Computed values

Compound, Space group, Method, Density of states within about 0.2 eV of the Fermi level [states/eV per atom]
tetragonal RuW6Ta, #123, v2-sregTM, 0.698
Ga2Mg5Bi, I4/mmm, r²SCAN+rVV10, 0.373